DFT results

r²SCAN predicts that orthorhombic CdSbAs (space group #24) has a shear modulus of 20 GPa and a Young's modulus of 50 GPa. r²SCAN gives hexagonal InTi4C3 (space group #194) a magnetic moment of 0.00 μB per atom. r²SCAN predicts that cubic WK12O6 (space group #229) has a volume of 43.9 Å³ per atom. r²SCAN predicts that AgCuB2Se4 (space group P2221) has a shear modulus of 35 GPa and a Young's modulus of 93 GPa. PBE0 gives Lu4Hf3O12 (space group P-1) a calculated least direct gap of 6.84 eV, a density of 9.88 g/cm³ and an energy above competing phases of 6 meV/atom. r²SCAN predicts that CoFe3Al8N12 (space group P3m1) has a bulk modulus of 192 GPa. r2SCAN+rVV10, from the optical spectrum gives In6SnS8 (space group Fm-3m) a plasma energy of the free electrons of 5.05 eV. HSE06 predicts that tetragonal Ga3In3As2P4 (space group #122) has a calculated band gap of 1.54 eV. DD-r2SCANH with spin-orbit coupling gives monoclinic Sn3ZrO8 (space group #3) a calculated band gap of 5.22 eV. r²SCAN predicts that orthorhombic PtNiCo (space group #44) has a magnetic moment of 1.03 μB per atom. r²SCAN gives orthorhombic AuPt2SrO6 (space group #65) a bulk modulus of 186 GPa. phonons at Γ and the response to a field (r2SCAN) gives rhombohedral Bi6PoO12 (space group #148) (temperature: 900, bands: hse06, carriers: electrons, doping: 19) a static permittivity, as AMSET was given it of 27.4 and a polar phonon's effective energy of 47 meV. r2SCAN's bands fitted to HSE06's (with spin-orbit coupling) predicts that hexagonal SnCsSb (space group #186) (temperature: 600, bands: hse06, carriers: holes, doping: 19) has a band gap of the bands used, in HSE06 with spin-orbit coupling of 0.47 eV. In the lab, AlSb (zincblende, F-43m) shows a thermal conductivity of 0.56 W/(cm K), or 56 W/(m K) (polycrystal, 300 K, large grain). r²SCAN predicts that wurtzite aluminium antimonide (space group #186) (temperature: 300) has a lattice thermal conductivity in its best direction at 300 K by the Boltzmann equation in r2SCAN of 51.43 W/(m K), a mean lattice thermal conductivity with one isotope of each element at 300 K by the Boltzmann equation in r2SCAN of 53.02 W/(m K), a share of the heat-carrying phonons' scattering that is by four-phonon collisions at 300 K by the Boltzmann equation in r2SCAN of 24.6 %, a free path beyond which half of the heat is carried at 300 K by the Boltzmann equation in r2SCAN of 278.7 nm, a lattice thermal conductivity along a at 300 K by the Boltzmann equation in r2SCAN of 51.43 W/(m K) and a lattice thermal conductivity along b at 300 K by the Boltzmann equation in r2SCAN of 51.43 W/(m K). r2SCAN's bands fitted to HSE06's (with spin-orbit coupling) gives 3R-RhCuO2 (temperature: 600, bands: hse06, carriers: holes, doping: 19) a band gap of the bands used, in HSE06 with spin-orbit coupling of 2.29 eV. r²SCAN gives the (001) face of orthorhombic InSBr (indium thiobromide) (space group #59) an ionization energy of 6.91 eV.